Simulation summary

Q: What does rev-vdW-DF2 give for SiBr2Cl* → SiBrCl* + Br* on the Si/Ti-terminated C54-TiSi2(131) surface (lattice parameters a < b < c) (remark: the saddle is mainly another motion than the bond's breaking; further bonds break past the saddle)?
A: The breaking Si-Br bond distance at the TS is 2.45 Å, the TS imaginary mode frequency with a frozen slab (absolute value) is 13 1/cm, the net adsorbate charge at the transition state from Bader analysis is -0.61 e and the ZPE difference between transition state and initial state is 0.00 eV.